Computed values

tin monoxide (Pnma), 2D sheet, thickness 1 layer
functional: optB88-vdW
ionization potential (IP): 5.57 eV
expt.: SnO (P4/nmm): ionisation energy 4.65 eV (film, p-type, measured in air, photoelectron spectroscopy in air)